First-principles data

1. unsupported 6-cation-layer slab model of the rutile (P42/mnm) TiO₂ (110) surface, 2×1, no adsorbates, 2 Lu_Ti + 1 V_O / 38 Å², dopants in the outermost cation layer: one-shot HSE06 on r²SCAN+rVV10 orbitals and geometries (remark: not checked against measurements) solution energy (taking up bixbyite Lu2O3 and giving off rutile TiO2) 0.523 eV per Lu